When Y_Hf at the 180° domain wall on (100) in polar orthorhombic Hf<sub>0.5</sub>Zr<sub>0.5</sub>O<sub>2</sub> (space group Pca2_1) (tetragonal distortion pattern retained, polar layers in registry, cations ordered in alternating (001) planes, q = -1, defect at fractional coordinates (0, 0, 0) of the nonpolar parent, 51 Å² of wall per defect, wall migration without O atoms leaving their cation tetrahedra) is calculated with LDA on r2SCAN+rVV10 geometries (remark: not checked against measurements; the fixed cell favours places midway through a step; depends on the cell's width; uncorrected for its images' field, which can attract the wall), the barrier for the wall to step through the defect (easier direction) is 0.088 eV, the barrier for the wall to step through the defect (harder direction) is 0.089 eV, the highest overall climb for the wall to pass the defect (easier direction) is 0.349 eV and the highest overall climb for the wall to pass the defect (harder direction) is 0.377 eV.
We ran LDA on r2SCAN+rVV10 geometries on Zr_Al at the 180° domain wall parallel to (10-10) in hexagonal wurtzite AlN (zigzag IDB*, defect charge +1 e, 1 defect/185 Å² of domain wall, wall constrained to stay flat while moving) (remark: not checked against measurements; uncorrected for its images' field, which can attract the wall) and found that its barrier for the wall to step through the defect (easier direction) is 5.250 eV, its barrier for the wall to step through the defect (harder direction) is 5.284 eV, its highest overall climb for the wall to pass the defect (easier direction) is 5.847 eV and its highest overall climb for the wall to pass the defect (harder direction) is 5.848 eV.